First-principles data

Ba3Fe3NbSi2O14 (P321, no. 150)
functional: Boltzmann equation in the hybrid HSE06
wave-like tunneling fraction of κ_L at room temperature from the Boltzmann transport equation with HSE06: 21.42 %
average phonon broadening relative to mode frequency at room temperature from the BTE with the HSE06 hybrid functional: 3.00 %

Hf2ZrB4N (R-3m, no. 166)
functional: DFT (r2SCAN)
compression modulus: 256 GPa

K7BaHfNb7O24 (R3m, no. 160)
functional: DFT (r2SCAN)
modulus of rigidity (G): 69 GPa
modulus of elasticity: 176 GPa

BaLaThCu3Sb4 (I212121, no. 24)
functional: hybrid DFT (HSE06)
calculated band-gap energy: 0.3 eV

CuPt3O4 (Cmmm, no. 65)
functional: r2SCAN+rVV10
ρ: 12.09 g/cm3
E_compound − E_competing phases: 37 meV/atom
atomisation energy per atom: 4.77 eV/atom
total density of states (TDOS) at E_F: 0.38 per eV per atom

Cd2SbAs (P212121, no. 19), (010) surface plane
functional: r2SCAN+rVV10
surface formation energy: 0.6 J/m²

Ni2Ir2Pt (I4/mmm, no. 139), (103) surface plane, non-spin-polarized
functional: DFT-PBEsol
surface formation energy: 2.6 J/m²

Li6ScGaN4 (I213, no. 199)
functional: DFT (r2SCAN)
cell volume per atom: 10 Å^3/atom